Calculated properties

Calculations on MoO(SO4) [P-1] with r2SCAN+U yield a ρ_calc of 3.93 g/cm^3 and an energy above the convex hull of competing phases of -78 meV/atom. Calculations on gamma-MnS with r2SCAN+rVV10 yield a ρ_calc of 3.43 g/cm^3, an energy above the convex hull of competing phases of -62 meV/atom and a cohesion energy of 4.37 eV atom⁻¹. When it is measured, the density is 3.248 g/cm³ (wurtzite). When MnS (NaCl type, Fm-3m) is measured, the cohesive energy is 182.6 kcal/mol, or 3.959 eV per atom. Calculations on the titanium niobium oxide TiNbO3 [R-3] with DFT-r2SCAN yield a ρ_calc of 5.71 g/cm^3, a cohesion energy of 6.72 eV atom⁻¹ and a DOS at EF of 0.136 per eV per atom. With DFT-r2SCAN, we obtain for the dysprosium protactinium nickel boride DyPaNi2B8 [I4/mmm] a ρ_calc of 8.29 g/cm^3, an energy above the convex hull of competing phases of 2 meV/atom and a DOS at EF of 0.32 per eV per atom. Calculations on Ca2SeS [R-3m] with DFT-r2SCAN yield a ρ_calc of 3.23 g/cm^3, an energy above the convex hull of competing phases of 8 meV/atom and a cohesion energy of 4.80 eV atom⁻¹. Calculations on LiSrB2 [I4/mmm] with r2SCAN+rVV10 yield a ρ_calc of 2.78 g/cm^3, an energy above the convex hull of competing phases of 232 meV/atom, a cohesion energy of 4.12 eV atom⁻¹ and a DOS at EF of 0.37 per eV per atom. Calculations on BaZnSbP [P4/nmm] with rev-vdW-DF2 yield a ρ_calc of 5.68 g/cm^3, an energy above the convex hull of competing phases of 37 meV/atom and a DOS at EF of 0.13 per eV per atom. Calculations on Ga3GeSbAs2 [Imm2] with r2SCAN+rVV10 yield a ρ_calc of 5.43 g/cm^3, an energy above the convex hull of competing phases of 44 meV/atom and a cohesion energy of 3.42 eV atom⁻¹.